Simulation summary

| Compound | Symmetry | Functional | Result |
|---|---|---|---|
| BONH₂ | P2₁/c, monoclinic | r2SCAN | density ρ 1.53 g/cm3; energy relative to the most stable decomposition products 19 meV atom⁻¹; cohesion energy 4.92 eV/atom |
| Rh₃Ir₅Sb₈Se₆S₂ | R3, rhombohedral | r2SCAN | density ρ 9.73 g/cm3; energy relative to the most stable decomposition products 8 meV atom⁻¹; cohesion energy 4.47 eV/atom |
| Sr₆BiS₂ClF₁₀ | I4mm, tetragonal | r2SCAN+rVV10 | density ρ 4.64 g/cm3; energy relative to the most stable decomposition products 9 meV atom⁻¹; cohesion energy 5.13 eV/atom |
| Ag2BeSnS4 | I-42m | r2SCAN | density ρ 4.63 g/cm3; energy relative to the most stable decomposition products 36 meV atom⁻¹; cohesion energy 3.59 eV/atom |
| In5S5Br | Pmn21 | r2SCAN+rVV10 | density ρ 5.08 g/cm3; energy relative to the most stable decomposition products -1 meV atom⁻¹; cohesion energy 3.49 eV/atom |
| ThWBeB₃ | Pbam, orthorhombic | HSE06 | density ρ 10.60 g/cm3; energy relative to the most stable decomposition products 26 meV atom⁻¹ |
| In₅Pb₂Te₂ | P4/nmm, tetragonal | r2SCAN+rVV10 | density ρ 7.64 g/cm3; energy relative to the most stable decomposition products 31 meV atom⁻¹; cohesion energy 2.89 eV/atom; Fermi-level density of states 0.26 per eV per atom |
| AgInSnSe₄ | I4̄, tetragonal | r2SCAN+rVV10 | density ρ 5.63 g/cm3; energy relative to the most stable decomposition products 18 meV atom⁻¹; cohesion energy 3.33 eV/atom |
| CsInSb2As2 | C2 | r2SCAN+rVV10 | density ρ 4.99 g/cm3; cohesion energy 2.87 eV/atom |
| lanthanum oxytelluride (La₂O₂Te) | I4/mmm, tetragonal | r2SCAN+rVV10 | density ρ 6.57 g/cm3; energy relative to the most stable decomposition products -220 meV atom⁻¹; cohesion energy 6.67 eV/atom |
| Hf₇Cu₁₀ | Cmce, orthorhombic | r2SCAN | density ρ 11.77 g/cm3; energy relative to the most stable decomposition products -25 meV atom⁻¹; cohesion energy 5.10 eV/atom; Fermi-level density of states 0.57 per eV per atom |
| LiPt₂Al₄ | R3̄m, rhombohedral | r2SCAN | density ρ 7.84 g/cm3; energy relative to the most stable decomposition products -20 meV atom⁻¹; Fermi-level density of states 0.31 per eV per atom |
| LiTiOF | Pc, monoclinic | r2SCAN | density ρ 3.86 g/cm3; energy relative to the most stable decomposition products 422 meV atom⁻¹; cohesion energy 5.06 eV/atom |
| Mg4Cu3AgSb4 | I-4c2 | r2SCAN+rVV10 | density ρ 6.10 g/cm3; energy relative to the most stable decomposition products 55 meV atom⁻¹; cohesion energy 3.09 eV/atom |
| Sc₃S₄ | Cmmm, orthorhombic | r2SCAN | density ρ 3.13 g/cm3; energy relative to the most stable decomposition products 6 meV atom⁻¹; cohesion energy 5.61 eV/atom; Fermi-level density of states 0.26 per eV per atom |
| Hf₄Be₂GeSiTe₂ | Imm2, orthorhombic | r2SCAN+rVV10 | density ρ 9.52 g/cm3; energy relative to the most stable decomposition products -25 meV atom⁻¹; cohesion energy 5.62 eV/atom; Fermi-level density of states 0.18 per eV per atom |
| LiAg₃Ti₂Se₆ | P31m, trigonal | r2SCAN+rVV10 | density ρ 5.73 g/cm3; energy relative to the most stable decomposition products 79 meV atom⁻¹; cohesion energy 3.90 eV/atom |
| KVCl₆ | R3̄, rhombohedral | r2SCAN+rVV10 | density ρ 2.61 g/cm3; energy relative to the most stable decomposition products 26 meV atom⁻¹; cohesion energy 3.25 eV/atom |
| NbSiB | Cmcm, orthorhombic | PBEsol | density ρ 6.30 g/cm3; energy relative to the most stable decomposition products 38 meV atom⁻¹; Fermi-level density of states 0.14 per eV per atom |
| TlSe-type TlInS2 | I4/mcm | r2SCAN+rVV10 | density ρ 6.29 g/cm3; energy relative to the most stable decomposition products 30 meV atom⁻¹; cohesion energy 3.47 eV/atom |
| Ra2CuO3 | Immm | r2SCAN+U | density ρ 8.45 g/cm3; energy relative to the most stable decomposition products -14 meV atom⁻¹ |
| Ga₃AsS₃ | Pmm2, orthorhombic | r2SCAN | density ρ 4.00 g/cm3; energy relative to the most stable decomposition products 19 meV atom⁻¹; cohesion energy 3.58 eV/atom |
| AuBe₂ | P6₃/mmc, hexagonal | r2SCAN | density ρ 10.88 g/cm3; energy relative to the most stable decomposition products 43 meV atom⁻¹; cohesion energy 3.76 eV/atom; Fermi-level density of states 0.20 per eV per atom |
| Ni₃MoO₆ | R3, rhombohedral | r2SCAN+U | density ρ 5.96 g/cm3; energy relative to the most stable decomposition products 66 meV atom⁻¹ |